{"formula": "BaPt(AsO4)2", "sg": "C2/m", "xc": "r²SCAN", "remark": "or more", "electron mass in the heaviest direction [mₑ]": 50, "hole mass in the heaviest direction [mₑ]": 50}
{"formula": "Ba16HgMn7I48", "sg": "P-1", "xc": "r²SCAN+U+rVV10", "remark": "or more", "electron mass in the heaviest direction [mₑ]": 50}
{"formula": "Cs2W(O2)4", "sg": "P21/c", "xc": "r²SCAN+rVV10", "remark": "or more", "electron mass in the heaviest direction [mₑ]": 50, "hole mass in the heaviest direction [mₑ]": 50}
{"formula": "Ni16SnSi15O48", "sg": "P1", "xc": "r²SCAN+U", "remark": "or more", "electron mass in the heaviest direction [mₑ]": 50, "hole mass in the heaviest direction [mₑ]": 50}
{"formula": "Cs2BaNb2O7", "sg": "Fmm2", "xc": "r²SCAN", "remark": "or more", "electron mass in the heaviest direction [mₑ]": 50, "hole mass in the heaviest direction [mₑ]": 50}
{"formula": "Ba3Y2O6", "sg": "I4/mmm", "xc": "a calculation of effective masses (r²SCAN on HSE06's structure, without spin-orbit coupling)", "remark": "or more", "electron mass in the heaviest direction [mₑ]": 50, "hole mass in the heaviest direction [mₑ]": 50}
{"formula": "Sr2FeSbO6", "sg": "C2/m", "xc": "r²SCAN+rVV10", "remark": "or more", "electron mass in the heaviest direction [mₑ]": 50, "hole mass in the heaviest direction [mₑ]": 50}